a-HfO2 with an OH site density of 6.7 sites/nm², reaction Hf(NMe2)4 → HfC8H24N4(H)* (in which the surface's O-H bond parts, with what it took from the surface in brackets; Hf(NMe2)4 = tetrakis(dimethylamido)hafnium) at a full inhibitor layer of isopropanol (bound by iPrOH + OH* → C3H7O* + H2O; 5.0 per nm²), 1.19 nm² supercell, gas pressure 10 Pa / transition-state theory on HSE06-D3(BJ)//r2SCAN+rVV10 (remark: not checked against measurements; a product has no bond to the surface, and might desorb; one patch of a glass that a learned potential made; with estimated vibrations) / log10 of the reverse rate constant in s⁻¹ (250 °C) 8.5